| compound | system | functional | remark | ΔE_seg from a substitutional site in bulk RuAl (negative = attractive) [eV] |
|---|---|---|---|---|
| Ru-substituting Al at the [001] symmetric tilt Σ5 (210) grain boundary in CsCl-type RuAl | substituting on the most open Ru site, one antisite atom per 1.19 nm² | DFT (r2SCAN) | not checked against measurements | -1.61 |